Calculations on KEuGe2O6 in C2/c with HSE06 yield a computed band gap of 3.29 eV. Calculations on Pb2YbSbO6 in C2/m with HSE06 yield a computed band gap of 3.41 eV. Calculations on MnAmSbO6 in P-31c with HSE06 yield a computed band gap of 2.30 eV. Calculations on C19H12N2O2 in C2221 with HSE06 yield a computed band gap of 3.62 eV. With HSE06, we obtain for Bi2MnCrO6 in P1 a computed band gap of 2.05 eV. With HSE06, we obtain for Mn3OF5 in C2/m a computed band gap of 1.51 eV. Calculations on Ti2RhIr5 in Pbam with r2SCAN yield a computed band gap of 0.00 eV. With HSE06, we obtain for AgCrZrS4 in Cm a computed band gap of 1.51 eV. Calculations on Tl2YNpSe4 in P2/m with HSE06 yield a computed band gap of 1.84 eV. With HSE06, we obtain for C14H8Cu2N6O in C2/c a computed band gap of 1.85 eV. With r2SCAN, we obtain for VCo4Zn3 in I4/mmm a computed band gap of 0.00 eV. With r2SCAN, we obtain for TaW2Mo in Pmmm a computed band gap of 0.00 eV.